1. a-InGaZnO<sub>4</sub>, O atom (of a hydroxyl; neighbours Ga at 2.00 Å (which has 5 O), Zn at 2.04 Å (5 O), In at 2.31 Å (5 O); H at 0.972 Å; 0.97 Å from the defect) at interstitial H (charge -1; as a hydroxyl; nearest metals Ga at 2.3 Å, Ga at 2.4 Å, Zn at 2.4 Å, In at 2.6 Å and Zn at 2.7 Å): HSE06 on r²SCAN geometries (remark: such values missed their lab check; a learned potential made the glass; it may ionize in a larger cell; metals trap two of the electrons, and in HSE06 such forms are almost never as stable as charge +1; includes a lasting rearrangement of the glass) nuclear quadrupole coupling constant C_Q of ¹⁷O -6.59 MHz, quadrupole asymmetry parameter η 0.30
2. amorphous multicomponent oxide with In, Ga and Zn cations in a mole ratio of 10:1:1, O atom (bonded to 4 In; 3.26 Å from the defect) at an O vacancy (charge +2; the missing O was bonded to 2 In, 1 Ga and 1 Zn; nearest metals Zn at 1.9 Å, In at 2.3 Å, In at 2.5 Å, Ga at 2.5 Å and Ga at 3.6 Å): DFT (r2SCAN) (remark: such values missed their lab check; a learned potential made the glass) nuclear quadrupole coupling constant C_Q of ¹⁷O -3.22 MHz, quadrupole asymmetry parameter η 0.35
3. amorphous multicomponent oxide with In, Ga and Zn cations in a mole ratio of 2:2:1, O atom (bonded to 2 In, 1 Ga and 1 Zn at 1.91 to 2.17 Å), pristine, quenched model 7: HSE06 on r²SCAN geometries (remark: such values missed their lab check; a learned potential made the glass) nuclear quadrupole coupling constant C_Q of ¹⁷O 1.35 MHz
4. amorphous In-Ga-Zn oxide (In:Ga:Zn = 1:3:2), O atom (bonded to 2 Ga and 1 Zn; 2.91 Å from the defect) at interstitial H (charge -1; as H on metal; nearest metals Zn at 1.7 Å, Zn at 1.7 Å, Zn at 2.4 Å, Zn at 3.1 Å and In at 3.1 Å): DFT (r2SCAN) (remark: such values missed their lab check; a learned potential made the glass; usually not the lowest form at this charge) nuclear quadrupole coupling constant C_Q of ¹⁷O 5.26 MHz, quadrupole asymmetry parameter η 0.60
5. amorphous In-Ga-Zn oxide (In:Ga:Zn = 2:1:1), O atom (bonded to 1 In, 1 Ga and 1 Zn; 3.22 Å from the defect) at an O vacancy holding one H (charge +1; as H on metal; the missing O was bonded to 2 In and 2 Zn; nearest metals Zn at 1.8 Å, Zn at 2.0 Å, In at 2.3 Å, In at 2.6 Å and Ga at 3.4 Å): DFT (r2SCAN) (remark: such values missed their lab check; a learned potential made the glass) nuclear quadrupole coupling constant C_Q of ¹⁷O 4.46 MHz, quadrupole asymmetry parameter η 0.55
6. amorphous multicomponent oxide with In, Ga and Zn cations in a mole ratio of 3:1:2, O atom (bonded to 3 In at 2.03 to 2.14 Å), pristine, quenched model 6: LAK on r²SCAN geometries (remark: such values missed their lab check; a learned potential made the glass) nuclear quadrupole coupling constant C_Q of ¹⁷O 4.70 MHz
7. amorphous In-Ga-Zn oxide (In:Ga:Zn = 1:3:6), O atom (bonded to 2 Ga and 1 Zn; 2.92 Å from the defect) at an O vacancy (charge +2; the missing O was bonded to 1 Ga and 2 Zn; nearest metals Ga at 1.8 Å, Zn at 2.6 Å, Zn at 3.0 Å, Zn at 3.3 Å and Zn at 3.5 Å): DFT (r2SCAN) (remark: such values missed their lab check; a learned potential made the glass; includes a lasting rearrangement of the glass) nuclear quadrupole coupling constant C_Q of ¹⁷O 4.30 MHz, quadrupole asymmetry parameter η 0.55
8. amorphous multicomponent oxide with In, Ga and Zn cations in a mole ratio of 1:1:2, O atom (bonded to 2 In and 1 Ga; 3.24 Å from the defect) at an O vacancy holding two H (charge 0; as two H on metals; the missing O was bonded to 1 In, 1 Ga and 2 Zn; nearest metals In at 1.9 Å, Zn at 2.4 Å, Zn at 2.4 Å, Ga at 2.7 Å and Zn at 3.4 Å): DFT (r2SCAN) (remark: such values missed their lab check; a learned potential made the glass; includes a lasting rearrangement of the glass) nuclear quadrupole coupling constant C_Q of ¹⁷O -3.83 MHz, quadrupole asymmetry parameter η 0.86
9. amorphous multicomponent oxide with In, Ga and Zn cations in a mole ratio of 4:1:1, O atom (bonded to 3 In and 1 Zn at 1.95 to 2.25 Å), pristine, quenched model 1: DFT (r2SCAN) (remark: such values missed their lab check; a learned potential made the glass) nuclear quadrupole coupling constant C_Q of ¹⁷O -1.86 MHz, quadrupole asymmetry parameter η 0.40
10. amorphous InGaO_x (In/Ga = 3/1), O atom (bonded to 4 In at 2.12 to 2.24 Å), pristine, quenched model 2: LAK on r²SCAN geometries (remark: such values missed their lab check; a learned potential made the glass) nuclear quadrupole coupling constant C_Q of ¹⁷O -2.32 MHz
11. amorphous multicomponent oxide with In, Ga and Zn cations in a mole ratio of 5:1:3, O atom (bonded to 3 In and 1 Zn; 3.20 Å from the defect) at interstitial H (charge -1; as a hydroxyl; nearest metals Zn at 2.6 Å, In at 2.6 Å, Zn at 3.0 Å, In at 3.0 Å and In at 3.2 Å): DFT (r2SCAN) (remark: such values missed their lab check; a learned potential made the glass; it may ionize in a larger cell; metals trap two of the electrons, and in HSE06 such forms are almost never as stable as charge +1; includes a lasting rearrangement of the glass) nuclear quadrupole coupling constant C_Q of ¹⁷O -2.27 MHz, quadrupole asymmetry parameter η 0.72
12. amorphous Ga2O3, O atom (bonded to 3 Ga; 2.82 Å from the defect) at an O vacancy (charge 0; the missing O was bonded to 3 Ga; nearest metals Ga at 1.5 Å, Ga at 1.7 Å, Ga at 2.0 Å, Ga at 2.8 Å and Ga at 3.1 Å): DFT (r2SCAN) (remark: such values missed their lab check; a learned potential made the glass) nuclear quadrupole coupling constant C_Q of ¹⁷O 3.76 MHz, quadrupole asymmetry parameter η 0.48
13. amorphous InZnO_x (In/Zn = 1/1), O atom (bonded to 3 In and 1 Zn at 2.00 to 2.35 Å), pristine, quenched model 2: DFT (r2SCAN) (remark: such values missed their lab check; a learned potential made the glass) nuclear quadrupole coupling constant C_Q of ¹⁷O 1.92 MHz, quadrupole asymmetry parameter η 0.67
14. amorphous In-Ga oxide (In:Ga = 1:1), O atom (bonded to 3 Ga; 2.87 Å from the defect) at an O vacancy holding two H (charge +2; as one H on metal and a hydroxyl; the missing O was bonded to 2 In and 1 Ga; nearest metals Ga at 1.9 Å, In at 2.3 Å, In at 2.3 Å, Ga at 3.6 Å and In at 3.7 Å): DFT (r2SCAN) (remark: such values missed their lab check; a learned potential made the glass) nuclear quadrupole coupling constant C_Q of ¹⁷O 5.84 MHz, quadrupole asymmetry parameter η 0.68
15. amorphous InZnO_x (In/Zn = 1/3), O atom (bonded to 2 In and 2 Zn; 3.66 Å from the defect) at an O vacancy (charge 0; the missing O was bonded to 4 Zn; nearest metals Zn at 1.5 Å, Zn at 1.9 Å, Zn at 2.2 Å, Zn at 2.3 Å and Zn at 3.3 Å): DFT (r2SCAN) (remark: such values missed their lab check; a learned potential made the glass; includes a lasting rearrangement of the glass; the sign means little, as η is near 1) nuclear quadrupole coupling constant C_Q of ¹⁷O 3.17 MHz, quadrupole asymmetry parameter η 0.92
16. amorphous In-Ga-Zn oxide (In:Ga:Zn = 5:1:6), O atom (bonded to 2 In and 2 Zn; 3.87 Å from the defect) at interstitial H (charge +1; as a hydroxyl; nearest metals Zn at 2.6 Å, In at 2.7 Å, In at 2.7 Å, In at 2.9 Å and Zn at 2.9 Å): LAK on r²SCAN geometries (remark: such values missed their lab check; a learned potential made the glass) nuclear quadrupole coupling constant C_Q of ¹⁷O 2.62 MHz